Simulation summary

Y2Mg17Ru4 [#121] was studied in r²SCAN, where its E_form equals 0.0 eV atom⁻¹. LaYPd2In4 [#38] was studied in r²SCAN, where its bare plasma frequency ω_pl equals 3.34 eV, its rms band velocity at the Fermi level equals 4.04 ×10⁵ m/s, its bulk resistivity × electron mean free path equals 19.9 ×10⁻¹⁶ Ω m², its ω_p,min equals 2.84 eV, its maximum Drude plasma frequency equals 3.62 eV and its ρλ along the most favorable axis equals 17.9 ×10⁻¹⁶ Ω m². Nb14WPd [#65] was studied in r²SCAN, where its elastic modulus c44 equals 72.1 GPa, its elastic modulus c55 equals 44.2 GPa and its elastic modulus c66 equals 30.0 GPa. NiRhPdGa [#216] was studied in r²SCAN, where its N_3d(E_F) of Ni in states/(eV·Ni atom) equals 2.18, its N_4d(E_F) of Rh in states/(eV·Rh atom) equals 0.98, its N_4d(E_F) of Pd in states/(eV·Pd atom) equals 0.39, its N_4s(E_F) of Ga in states/(eV·Ga atom) equals 0.022 and its N_4p(E_F) of Ga in states/(eV·Ga atom) equals 0.19.